DFT results

With r2SCAN+rVV10, we obtain for tetrakis(dimethylamido)titanium adsorbed on a full inhibitor layer of acetylacetone (enol) (bound by Hacac + OH* → C5H7O2* + H2O; 2.0 per nm²) on amorphous TiO2 with 4.1 OH per nm² (1.46 nm² cell) (remark: not checked against measurements; one patch of a glass that a learned potential made) a molecular adsorption energy (negative if bound) of -1.06 eV.
With transition-state theory on r2SCAN+rVV10, we obtain for the reaction C8H18O3P* + H2O → OctPO3H2 + OH* at a full inhibitor layer of octylphosphonic acid (bound by OctPO3H2 → PC8H18O3* + ½ H2; 5.4 per nm²) on clean W(110) (in-plane cell area 1.48 nm², pressure of the gas 10 Pa) (remark: this method missed its lab check on layers' densities and losses; the loss may only thin the layer; with estimated vibrations) a log10 of the net rate per site in s⁻¹, ignoring competing reactions (150 °C) of -16.0, a log10 of the net rate per site in s⁻¹, ignoring competing reactions (250 °C) of -10.7, a log10 of the net rate per site in s⁻¹, ignoring competing reactions (350 °C) of -7.1 and a log10 of the net rate per site in s⁻¹, ignoring competing reactions (450 °C) of -4.5.